Computed values

* cubic Rh (metallic rhodium) in #225, La diffusing by the vacancy mechanism, replacing rhodium, with a rhodium-site vacancy as its partner: DFT-r2SCAN QTAIM (Bader) net atomic charge of La at the saddle point 1.24 e, La magnetic moment at the saddle point 0.0 μ_B, saddle-point relaxation volume 10.6 Å^3, closest La-Rh contact in the saddle-point configuration 2.64 Å
* hexagonal lanthanum(III) oxide, point defect Sb_La, +2 charge state, on the oxygen site with 4 lanthanum neighbors between 2.37 and 2.45 Å: DFT-r2SCAN mean Bader charge on 2 La atoms at 4.3 Å from the defect centre 2.10 e, Bader charge of one La atom 5.4 Å from the defect center 2.10 e